## clean Si(001)-(2×1) with its surface layer replaced by As, neutral N atom on Si's site, slab model with a 2.36 nm² lateral cell
RPBE//r2SCAN+rVV10 results
remark: r2SCAN+rVV10 missed its lab check; includes a rearrangement of the surface
segregation energy from the ninth atomic layer to the second atomic layer (negative if favourable): 0.06 eV
segregation energy from the ninth atomic layer to the third atomic layer (under a dimer row) (negative if favourable): -0.62 eV
segregation energy from the ninth atomic layer to the fourth atomic layer (between the dimer rows) (negative if favourable): 0.19 eV
segregation energy from the ninth atomic layer to the fourth atomic layer (under a dimer row) (negative if favourable): -0.37 eV
segregation energy from the ninth atomic layer to the sixth atomic layer (negative if favourable): 0.03 eV